CaMgTi4O8 (Amm2, no. 38) / DFT (PBEsol) (remark: doubtful: it includes the strain energy of another functional's geometry) / energy of mixing from CaTi2O4 and MgTi2O4 in the Cmcm structure 10.24 meV/atom